Within HSE06, the YRh4Ge2 (001) surface in P42/mnm, No. 136 (7.7 Å film) is found to have a work function of 4.4 eV.
the Y3Cu2 (100) surface in Cmmm, No. 65 (8.9 Å film) was studied in LDA, where its work function equals 3.4 eV.
Within HISS, the Ni3Si4 (001) surface in C2/m, No. 12 (9.0 Å film) is found to have a work function of 4.4 eV.
A thin film exposing the (101) face of BaCo2Si2 (about 11 Å thick (on the ordered crystal's own axes), with Pb for the outermost Si) was studied in r2SCAN, where its work function equals 4.2 eV.
Within PBEsol, the Cr5Fe3 (010) surface in Cmmm, No. 65 (7.9 Å film) (remark: doubtful: the cells may be in different spin or electronic states, so their differences needn't come from the stated change) is found to have a work function of 4.9 eV.
the TaW3 (010) surface in Immm, No. 71 (9.0 Å film) was studied in HISS+SOC, where its work function equals 4.9 eV.
the ScHfSn (100) surface in P4/nmm, No. 129 (10.5 Å film) was studied in HSE06, where its work function equals 3.8 eV.
Within SCAN+rVV10, the Cu8As (110) surface in I4/mmm, No. 139 (10.8 Å film) is found to have a work function of 4.7 eV.
Substitutional scandium on the tantalum site in a sheet of TaMoS2Te2 (1 in 6) was studied in r2SCAN (remark: doubtful), where its work function equals 4.9 eV.
Within WC, the Zr4NO (110) surface in I41md, No. 109 (5.4 Å film) is found to have a work function of 2.8 eV.
Within r2SCAN, the Ca2PdAu (010) surface in P21/m, No. 11 (8.9 Å film) is found to have a work function of 3.0 eV.
Within HSE06, the La3RhPt2Sn3 (10-10) surface in P-62m, No. 189 (19.7 Å film) is found to have a work function of 2.7 eV.
The (100) surface of La2Zn2In in P4/mbm (10.8 Å film) was studied in r2SCAN, where its work function equals 2.8 eV.
the ZrAg4 (001) surface in Immm, No. 71 (21.8 Å film) was studied in SCAN+rVV10, where its work function equals 3.6 eV.
Within PBEsol, the Ga2SnTe (110) surface in I-42d, No. 122 (6.5 Å film) is found to have a work function of 4.5 eV.
Within PBEsol, the Co4PdNi (11-20) surface in P-6m2, No. 187 (6.3 Å film) is found to have a work function of 4.6 eV.
The (100) surface of Y2Sc2AlN5 in C2/m (9.4 Å film) was studied in r2SCAN, where its work function equals 2.8 eV.
The (110) surface of LiNi2Si in Fm-3m (5.8 Å film) was studied in HSE06, where its work function equals 3.8 eV.
The (11-20) surface of Hf4SnC2Se in P-6m2 (8.4 Å film) was studied in PBEsol, where its work function equals 3.7 eV.
Within N12, substitutional titanium on the antimony site in a sheet of Cu2Sb2S5 (1 in 8) is found to have a work function of 5.8 eV.
the NbCu2 (10-10) surface in P6/mmm, No. 191 (11.0 Å film) was studied in r²SCAN+D3(BJ)-ATM, where its work function equals 5.1 eV.
Within r2SCAN, the MoZn3 (111) surface in Pm-3m, No. 221 (11.0 Å film) is found to have a work function of 4.5 eV.
the Mg4Sn3 (100) surface in Immm, No. 71 (8.1 Å film) was studied in HSE06, where its work function equals 3.6 eV.
Within r2SCAN, the Ti2TaIr (110) surface in P4/mmm, No. 123 (4.4 Å film) is found to have a work function of 4.3 eV.